We ran r2SCAN on Tl2Sb2TeSe3 (space group Cm) and found that its volume is 30 Å³ per atom.
When Zn4NaP3 (space group #166) is calculated with r2SCAN, the volume is 18 Å³ per atom.
We ran r²SCAN+rVV10 on Zn2Li9Si4 (space group #160) and found that its volume is 15 Å³ per atom.
When BaCN2 (space group R-3c) is calculated with r²SCAN+rVV10, the volume is 20 Å³ per atom.